- RbCdGeAs2 in P-1, No. 2: DFT-r2SCAN formation enthalpy -0.41 eV per atom
- FeCrWO6 in P-42_1m, No. 113: PBE+U formation enthalpy -2.08 eV per atom